Computed values

formula, symmetry, case, method, remark, result
low-density non-crystalline InGaZnO4 (mass density 4.75 g/cm³), -, "In atom (bonded to 4 O and 1 H; to 5 O without the defect; 1.81 Å from the defect) at interstitial H (charge -1; as H on metal; nearest metals Zn at 1.7 Å, In at 1.8 Å, Zn at 2.9 Å, In at 3.2 Å and Ga at 3.3 Å)", DFT-r2SCAN, "such values missed their lab check, which had only other elements; a learned potential made the glass; usually not the lowest form at this charge", ¹¹⁵In quadrupole coupling C_Q (eQV_zz/h) 233 MHz; asymmetry parameter of the nuclear quadrupole interaction 0.87
Si–O bond cleavage in Si(OH)3-OSiH3 (SiO2 cluster model) by HF with HCl in aqueous solution, -, "explicit solvation by 3 extra waters, 1 molar etchant in preassociated form, associative channel", ωB97M-V/SMD//B3LYP-D4, this method missed its lab check, "ΔGRC relative to isolated reactants (T = 25 °C) 13.3 kJ mol⁻¹; ΔG‡(TS1) vs. separated reactants (Si–F formation + H transfer, 25 °C) 57.0 kJ mol⁻¹; Gibbs free energy of the first intermediate (adduct) relative to the separated reactants at 25 °C 37.2 kJ mol⁻¹; Gibbs free energy of the second transition state (H transfer) relative to the separated reactants at 25 °C 40.7 kJ mol⁻¹; G_rel of intermediate 2 (adduct, 25 °C, reference: reactants at infinite separation) 31.5 kJ mol⁻¹; Gibbs free energy of the product complex relative to the separated reactants at 25 °C 5.2 kJ mol⁻¹"
polar Pca2₁ HfO2 containing Sr on 3.12% of cation sites together with compensating O-site vacancies on 1.56% of O sites, -, "ε_biax = +1%, (111) film, one Hf31SrO63 SQS, monodomain, axes: 1 long, 3 along P (P = 0 in fluorite)", DFT-r2SCAN, not checked against measurements, "d33,f (clamped film, out-of-plane) -2.17 pm/V"
RuCp2 adsorbed on bare wurtzite ZnO(10-10), -, "coverage 0.75 × 10¹⁴ cm⁻², molecular state", ωB97M-V//r2SCAN+rVV10, not checked against measurements, ΔE_ads (negative means binding) -1.09 eV
Pt_Ni substitutional defect 0.7 Å beneath the Ni-terminated (100) surface of δ-Ni2Si, -, "crystal axes b, a, c in order of increasing length", r2SCAN+rVV10 on rescaled rev-vdW-DF2 geometries, the same calculation in rev-vdW-DF2 missed its lab check on pure metals, segregation energy ΔE_seg referenced to a like site 3.8 Å beneath the surface (negative values favour this site) -0.55 eV
gaseous SeMe(SH), -, name: methyl(sulfanyl)selenium, ωB97M-V//ωB97X-D3(BJ), not checked against measurements, first vertical ionization energy 8.86 eV; adiabatic ionization energy 8.25 eV; EA (adiabatic) 0.63 eV; anion vertical electron detachment energy (VEDE) 2.00 eV
wurtzite AlN doped with 16.7% La on the cation sites, -, "fully relaxed, single Al40La8N48 SQS, single domain", r2SCAN+rVV10, not checked against measurements, piezoelectric modulus e33 1.17 C/m²; piezoelectric modulus e31 -0.59 C/m²; piezoelectric modulus e15 -0.57 C/m²; effective e31 of a clamped film -0.98 C/m²
beta-Si3N4, P6_3/m, "Si interstitial (Si(i)), spin magnetic moments of 0 and 1 μB in charge states +2 and +1, respectively", DFT-r2SCAN, -, ΔQ (+2/+1) 2.34 amu^½ Å; maximum ionic displacement between the +2 and +1 charge states 0.36 Å
"Si(111), with one H on each top Si atom", -, "etch step (*Si)Ge(OH)3 + HF(g) → *SiH + GeF(OH)3(g) (HF breaking the last Ge-Si back bond), 1.15 nm² cell", RPBE//r2SCAN+rVV10, not checked against measurements, energy of adsorption before reaction (negative = favourable) -0.36 eV; ΣE(isolated products) − ΣE(isolated reactants) -0.36 eV; energy change on forming the adsorbed products from the separated reactants -0.23 eV; desorption energy E_des of the volatile product -0.13 eV
bare C54-phase TiSi2(001), -, "surface Ti atom (bonded to 8 Si, and to Cl of the adsorbate; level with the adsorbate-free surface's top heavy atom) beside intact adsorbed SiMe3Cl, 0.64 nm⁻² coverage", RPBE ΔSCF on r2SCAN+rVV10 geometries, "its lab check passed, but had no case like this; the thin slab distorts; the surface is metastable, as it has a lower form; its calibration, in a metal, may not carry over; at best metastable, as a reacted form is lower", Fermi-referenced Ti 2p3/2 XPS binding energy calibrated to a single measured peak 453.91 eV
Mo((CH3)3CN)(N(CH3)2)2 adsorbed on Mo/N-terminated β-Mo2N(001), -, -, RPBE//rev-vdW-DF2, the same calculation in rev-vdW-DF2 missed its lab check, "formation energy relative to Mo(s), CH4(g), NH3(g) and H2(g) 8.42 eV"
"AlN(10-10), with one NH2 on each top Al and one H on each top N, after adsorbing 4.3 HF per nm²", -, "reaction HF(g) → HF(surface, split or whole), lateral cell area of 0.93 nm²", RPBE//r2SCAN+rVV10, not checked against measurements, ΔEr averaged over coverage from 0 to this value -1.35 eV; mean energy of reaction for raising the coverage from 2.2 per nm² to this value -1.16 eV
electron-induced dipolar dissociation of gaseous GeFCl2 into Cl⁻ and GeFCl⁺, -, -, r2SCAN-D4//ωB97X-D3(BJ), not checked against measurements, reaction threshold energy from thermochemistry at 0 K 9.03 eV
α-quartz SiO2, -, "As-P pair (As(Si)–P(Si)), charge +1, spin 1/2, about C1 symmetry, nucleus: O with 1 P at 1.53 Å and 1 Si at 1.66 Å, 4.32 Å from the atom with the most spin", PBEsol on HSE06 geometries, this charge is never the stable one, "isotropic part of the ¹⁷O hyperfine tensor -9.14 MHz; oxygen-17 anisotropic hyperfine constant b, defined by A∥ = a + 2b -4.00 MHz; CQ(¹⁷O) -6.77 MHz; site spin magnetisation (Voronoi-cell integration) 0.023 electrons"
cyclic CCH(O)CHCH2CHCH adsorbed on the Ir(211) surface, -, -, r2SCAN+rVV10//rev-vdW-DF2, the same calculation in rev-vdW-DF2 missed its lab check, "E_form (ref. H2O(g), CH4(g), H2(g)) 5.74 eV"
"amorphous Si36N22C28H54 (SiCN:H, [H] = 39 at.%)", -, "reaction Si-N + H2 → Si-H + H-N of one molecule with one Si-N bond, single site selected for low TS energy: bond length 1.75 Å, attacked Si bound to 2 N and 2 C, leaving N bound to 1 H and 2 Si at 108° and 115° to the breaking bond", r2SCAN on r2SCAN+rVV10 geometries, the same calculation in r2SCAN+rVV10 missed its lab check on reaction energies; the glass is a bond-switching model; the attacked bond doesn't fully break, product-state energy with the free molecule plus empty glass as the zero of energy (negative = more stable) 0.92 eV
"AlMe3 adsorbed on TiN(111), with a full layer of O in the places of the next N, and H on one O in three", -, "coverage 1.08 × 10¹⁴ cm⁻², molecular state", r2SCAN+rVV10, not checked against measurements; an idealized termination, energy of adsorption from one-half of an isolated hexamethyldialuminum molecule -1.14 eV
a-In-Ga-O (cation ratio In:Ga = 1:1), -, "Ga atom (bonded to 4 O; 3.78 Å from the defect) at interstitial H (charge +1; as a hydroxyl; nearest metals In at 2.7 Å, Ga at 2.7 Å, In at 2.7 Å, Ga at 2.8 Å and In at 2.9 Å)", DFT-r2SCAN, "not checked against measurements; a learned potential made the glass; includes a lasting rearrangement of the glass; without the cell's charged background, about 0.2 eV higher per unit of positive charge; with the core hole its sign may differ", "Ga 1s BE shift (initial state only) vs. mean Ga BE of the defect-free film 0.20 eV; Ga 1s binding energy shift in the initial-state approximation, relative to the same atom without the defect 0.00 eV"
bare Ru(0001), -, "C atom (in C12H13Ru; bonded to 2 H and 2 C; one of 2 alike) of reacted (benzene)(1,3-cyclohexadiene)ruthenium (split into C12H13Ru (on Ru) and H (on Ru)), coverage 0.99 per nm²", PBEsol ΔSCF on r2SCAN+rVV10 geometries, "not checked against measurements; other products may be lower; the hole is probably overscreened in this small cell; a charge-transfer final state, so the main line may lie higher", "core-level C 1s binding-energy shift (relative to C bonded to 2 H and 2 C in gaseous Ru(C6H6)(chd), after adding the adsorbate-free surface's work function) 0.36 eV"
porous OSG (SiCOH) network of composition Si27C18O45H54 with three Si atoms for every two methyl groups, -, "one He atom, single-cell bottleneck, center-to-nearest-atom distance 2.95 Å in the pristine glass, closest approach 2.96 Å between He and H, evaluated at the transition state", r2SCAN+rVV10, the glass is a bond-switching model, Bader effective charge of helium 0.00 e; maximum displacement magnitude among the glass matrix atoms 0.08 Å; ΔE_strain of the amorphous host 0.00 eV
amorphous In-Ga-Zn-O (In:Ga:Zn = 5:1:6), -, "Zn atom (bonded to 5 O; 3.85 Å from the defect) at interstitial H (charge -1; as H on metal; nearest metals Zn at 1.6 Å, Zn at 1.7 Å, In at 2.7 Å, In at 3.4 Å and Ga at 3.6 Å)", DFT-r2SCAN, "not checked against measurements; a learned potential made the glass; usually not the lowest form at this charge; includes a lasting rearrangement of the glass; without the cell's charged background, about 0.2 eV higher per unit of positive charge; with the core hole its sign may differ", "Zn 1s BE shift (initial state only) vs. mean Zn BE of the defect-free film -0.12 eV; Zn 1s binding energy shift in the initial-state approximation, relative to the same atom without the defect -0.34 eV"
O vacancy with 2 N in place of 2 O beside it near the interface of amorphous Al2O3 on bixbyite In2O3(001), -, depth into In2O3 (bixbyite) from interface 1: 0.0 Å, DFT-HSE06, one site in one model; shallow levels aren't counted; includes a wider rearrangement of the stack, stable charge state across the band gap of bixbyite In2O3 4 e
"lone Pd adatom on a suspended 1H-MoS2 sheet, one layer thick, where the three S columns around one ring are vacant", -, "adsorption minimum, periodically repeated 75-atom sheet", HSE06+rVV10 on r2SCAN+rVV10 geometries, -, highest occupied eigenvalue aligned to the electrostatic vacuum potential on the atom's side -6.04 eV; E_LUMO vs. vacuum level on the side with the atom -5.31 eV
reaction Rh(CO)* → Rh* + CO* on Rh(111) precovered with 9.9 AlCl per nm², -, simulation cell of 1.01 nm² in the surface plane, rev-vdW-DF2, "this method missed its lab check on clean surfaces' barriers; the surface itself rearranges; the layer rearranges into a higher form than its reference, and a lower one may exist", activation energy from the adsorbed reactant 1.22 eV